First-principles data

1. tetragonal Cr5Si3, Si 2p core level, reference: silicon, in space group 227: DFT (r2SCAN) EB referred to the Fermi level 98.80 eV, core-level binding energy shift 0.01 eV, initial-state shift 0.22 eV, core-hole screening contribution to the binding energy shift -0.21 eV
2. orthorhombic LaScO3 (Pnma), holes: r2SCAN+SOC absolute Seebeck coefficient S(T = 300 K) at doping level N = 1e+18 cm⁻³ 692 uV/K, absolute Seebeck coefficient S(T = 300 K) at doping level N = 1e+19 cm⁻³ 495 uV/K, absolute Seebeck coefficient S(T = 300 K) at doping level N = 1e+20 cm⁻³ 303 uV/K, absolute Seebeck coefficient S(T = 300 K) at doping level N = 1e+21 cm⁻³ 139 uV/K
3. monoclinic MgInF5 (C2/c, no. 15), electrons: HSE06+SOC absolute Seebeck coefficient S(T = 600 K) at doping level N = 1e+18 cm⁻³ -512 uV/K, absolute Seebeck coefficient S(T = 600 K) at doping level N = 1e+19 cm⁻³ -315 uV/K, absolute Seebeck coefficient S(T = 600 K) at doping level N = 1e+20 cm⁻³ -137 uV/K
4. hexagonal Nd3MnGaS7 (P63, no. 173), at T = 600 K: DFT (r2SCAN) ω at 50% κph accumulation 35 cm-1, ω at 90% κph accumulation 77 cm-1
5. monoclinic CrSnF4 (C2/c, no. 15): r2SCAN+U vibrational contribution to the free energy at 50 K 43 meV atom⁻¹, vibrational contribution to the free energy at 100 K 40 meV atom⁻¹, vibrational contribution to the free energy at 200 K 24 meV atom⁻¹, vibrational contribution to the free energy at 298 K -1 meV atom⁻¹, vibrational contribution to the free energy at 600 K -118 meV atom⁻¹, vibrational contribution to the free energy at 1000 K -332 meV atom⁻¹
6. tetragonal Mn7Pd9 (I4/mmm, no. 139): DFT (r2SCAN) root-mean-square displacement of Mn along one axis at 298 K 0.078 angstrom, root-mean-square displacement of Pd along one axis at 298 K 0.074 angstrom
7. orthorhombic AlSbSe3 (Cmc21, no. 36): r2SCAN and r2SCAN+rVV10 (remark: signs depend on the cell's orientation) bare electronic contribution to r33 0.27 pm/V, bare electronic contribution to r42 2.17 pm/V, bare electronic contribution to r23 2.59 pm/V, bare electronic contribution to r51 0.96 pm/V, bare electronic contribution to r13 0.78 pm/V
8. monoclinic Er(OH)2Cl (P21/m, no. 11): r2SCAN+rVV10 dNN(O–H) 0.97 angstrom, dNN(Er–O) 2.29 angstrom, dNN(H–Cl) 2.45 angstrom